a free-standing (100) film of 6 cation layers cut from polar orthorhombic (Pca21) HfO2, polar axis c, 1×2 cell, bare, doped with 1 Si for Hf per 51 Å² cell, dopants in the outermost cation layer | r2SCAN on r2SCAN+rVV10 geometries (remark: the same calculation in r2SCAN+rVV10 missed its lab check; the doped film is only metastable; includes the doped film's leaving its phase with the dopants in the middle) | segregation energy from the film's middle (negative if favorable) -0.186 eV per Si